DFT results

Q: What does r2SCAN give for β-beryllium oxide?
A: The root-mean-square displacement of Be along one axis at 0 K is 0.056 Å and the root-mean-square displacement of O along one axis at 0 K is 0.047 Å.

Q: What does r²SCAN + SOC give for holes in Sr4PtTi3O12 in P4/m (remark: The undoped crystal's own electrons and holes change the coefficient by 10 μV/K or more up to 10¹⁸ per cm³ at 900 K, and the second set's often at heavier doping and lower temperature too. Those values hang on the gap, and on giving electrons and holes the same relaxation time. r2SCAN usually makes a gap too narrow. HSE06 gives these bands a gap of 2.66 eV)?
A: The S (300 K, doping 1e+18 cm⁻³) is 660 μV/K, the S (300 K, doping 1e+19 cm⁻³) is 462 μV/K, the S (300 K, doping 1e+20 cm⁻³) is 267 μV/K and the S (300 K, doping 1e+21 cm⁻³) is 85 μV/K.

Q: What does r2SCAN give for SrPt5 in P6/mmm?
A: The averaged Sr self-IFC is 77 N/m and the averaged Pt self-IFC is 183 N/m.

Task: estimate the r²SCAN + SOC result for hole-type charge carriers in Ba$_{2}$OsH$_{6}$ in Fm$\bar{3}$m.
Answer: S (300 K, doping 1e+18 cm⁻³) 663 μV/K, S (300 K, doping 1e+19 cm⁻³) 465 μV/K, S (300 K, doping 1e+20 cm⁻³) 270 μV/K and S (300 K, doping 1e+21 cm⁻³) 100 μV/K